Calculated properties

1. Y2VRu3 (Cmmm): r²SCAN plasma frequency 4.17 eV, rms Fermi velocity 6.16 ×10⁵ m/s, resistivity times mean free path 18.2 ×10⁻¹⁶ Ω m², lowest plasma frequency 3.98 eV, highest plasma frequency 4.40 eV, resistivity times mean free path along best axis 16.4 ×10⁻¹⁶ Ω m²
2. orthorhombic Ag3Al8Ba3 (Immm, #71): r²SCAN states at the Fermi level 0.29 per eV per atom
3. Ba2Gd2O5 (P4mm): r²SCAN largest spin moment within a sphere 6.80 μB
4. BaYb2I6 (P-31m): r²SCAN+rVV10 calculated band gap 1.04 eV